First-principles data

Task: estimate the RPBE ΔSCF on r2SCAN+rVV10 geometries result for a P atom (in C4H10O3P; bonded to 3 O and C) of reacted BuPO3H2 (split into C4H10O3P (on Mo) and H (on O)) on (110) surface of molybdenum with a 2×1 superstructure of oxygen in threefold hollows at half-monolayer coverage (coverage 0.55 × 10¹⁴ cm⁻²) (remark: its lab check passed, but had no case like this; other products may be lower).
Answer: core-level P 2p3/2 binding energy (from the Fermi level, calibrated to one measured line) 133.40 eV

Task: estimate the harmonic transition-state theory on rev-vdW-DF2 result for hydrogen loss from adsorbed CH2CCH (CH2CCH* → CHCCH* + H*) on the Mo/Si-terminated (110) slab of tetragonal MoSi2 (remark: this method missed its lab check on barriers).
Answer: log10 of the forward rate constant in s⁻¹ (200 °C) 5.5, log10 of the forward rate constant in s⁻¹ (300 °C) 6.8, log10 of the forward rate constant in s⁻¹ (400 °C) 7.7 and log10 of the backward rate constant in s⁻¹ (300 °C, per site at unit coverages) 7.7

Q: What does PBEsol ΔSCF on r2SCAN+rVV10 geometries give for a Si atom (bonded to 3 N and C) of intact adsorbed SiMe(NMe2)3 on adsorbate-free Cu(111) (coverage 1.14 × 10¹⁴ cm⁻²) (remark: not checked against measurements; the hole is probably overscreened in this small cell)?
A: The core-level Si 2p3/2 binding-energy shift (relative to Si bonded to 3 N and C in gaseous SiMe(NMe2)3, after adding the adsorbate-free surface's work function) is 0.83 eV.

Task: estimate the PBEsol result for P21/c HfO2 co-doped with 3.12% La on the cation sublattice and 1.56% H on the anion sublattice (relaxed lattice parameters and positions (zero stress), one Hf31LaO63H SQS, no configurational averaging) (remark: not checked against measurements).
Answer: mean optical permittivity 4.96

Task: estimate the DD-PBE0 on HSE06 geometries result for gallium replacing aluminum neighboring interstitial oxygen in alpha-Al2O3 (charge -1, spin 1/2, about C1 symmetry, nucleus: Al with 6 O at 1.84 to 2.04 Å, 2.73 Å from the atom with the most spin) (remark: this charge is never the stable one).
Answer: quadrupole coupling eQVzz/h of ²⁷Al -7.47 MHz and net spin on the atom (in its Voronoi cell) -0.006 electrons

Q: What does HSE06 on r2SCAN+rVV10 geometries give for cation-codoped polar orthorhombic HfO2 containing Y (3.12% of cation sites) and P (3.12% of cation sites) (stress-free, single Hf30YPO64 special quasirandom structure, collective polarization reversal through the Pbcm intermediate with oxygen crossing the cation planes) (remark: not checked against measurements)?
A: The switching barrier is 202.7 meV per formula unit.

Task: estimate the rev-vdW-DF2//r2SCAN+rVV10 result for the reaction Y* + 3 F* + CO(g) → Y vacancy + YF3(CO)(g) at a top Y atom (originally bonded to 3 O and 3 F) on fluorinated bixbyite Y2O3(111), with 3.1 F per nm² (1.94 nm² cell) (remark: not checked against measurements).
Answer: overall reaction energy per atom removed 7.34 eV

Q: What does r2SCAN-D4/SMD//B3LYP-D4 give for NH4⁺-assisted cleavage by F⁻ of the Si–Ge bond in a SiH(GeH3)2-GeH3 cluster representing SiGe in water (explicit solvation by 3 extra waters, 1 molar etchant in preassociated form, associative channel) (remark: this method missed its lab check; ωB97M-V's barriers for Ge and SiGe are far above those from measured etch rates)?
A: The Gibbs energy barrier at 25 °C (largest rise from the reactants or any minimum reached first) is 94.5 kJ/mol and the log10 of the Eyring rate per bond in s⁻¹ (25 °C, 1 mol/L of preassociated etchant) is -3.8.

Task: estimate the RPBE//rev-vdW-DF2 result for F adatom on Ru(0001) precovered with 11.8 F atoms per nm² (1.02 nm² of surface per periodic cell) (remark: the same calculation in rev-vdW-DF2 missed its lab check on clean surfaces).
Answer: adsorption energy (negative if bound) -2.78 eV and change in adsorption energy from the clean surface (positive if weaker) 0.96 eV

Task: estimate the HSE06 result for hafnium replacing silicon neighboring sulfur replacing oxygen in quartz (SiO2) (P3221, no. 154) (charge +1, spin 1/2, about C1 symmetry, nucleus: Si with 3 O at 1.60 Å and 1 S at 2.13 Å, 2.13 Å from the atom with the most spin) (remark: the isotropic part lacks core polarization).
Answer: principal ²⁹Si hyperfine value (smallest in size) 25.6 MHz, principal ²⁹Si hyperfine value (middle in size) 26.3 MHz and principal ²⁹Si hyperfine value (largest in size) 27.5 MHz

Task: estimate the r2SCAN+rVV10 result for the band of the antisymmetric Al-O stretch of O bonded to three Al (mixed with the Al-O stretch of O bonded to Al and Mo; the higher in wavenumber of 2 such; one mode per cell) at the reacting site after the step MoO2Cl2 → MoOCl2* + O* on adsorbate-free Al(111) (cell covering 1.1 square nanometres) (remark: the product may have lower forms).
Answer: mean length of the stretching bonds 1.829 Å, Cartesian force constant between the bond's two atoms (along the bond) 9.7 eV/Å² and share of the named motion in the band 55 %

Task: estimate the transition-state theory on r2SCAN+rVV10 result for the reaction Si-O + H2 → Si-H + H-O of one molecule with one Si-O bond in non-crystalline Zn2SiO4 (for one 1.62 Å Si–O bond chosen for a low-energy transition state, attacked Si bonded to 4 O, leaving O bonded to 1 Si and 2 Zn at 120° and 141° to that bond) (remark: not checked against measurements; a learned potential made the glass; other bonds change too; the search is unsure in glasses with a metal; reducing the cations instead may be far more favourable; rough, as the saddle's unstable mode wasn't resolved; the attacked bond doesn't fully break; no tunnelling or back reaction).
Answer: log10 of the rate constant in s⁻¹ (once the molecule is beside the bond, 400 °C) 4.5, log10 of the rate per bond in s⁻¹ (in equilibrium with the gas at 1 bar, 400 °C) -5.2, log10 of the rate constant in s⁻¹ (once the molecule is beside the bond, 900 °C) 7.6 and log10 of the rate per bond in s⁻¹ (in equilibrium with the gas at 1 bar, 900 °C) -0.4